Within RPBE, the Σ99 (771)[1-10] symmetric tilt grain boundary in fcc Cu (tension normal to the boundary at 0 K, lateral lattice fixed, 66-site bicrystal, minimum width 2.5 Å, boundary spacing 12 Å, 450 eV cutoff) (remark: not checked against measurements; a lower structure of the boundary exists) is found to have a last normal stress before it first gives way of 7.1 GPa.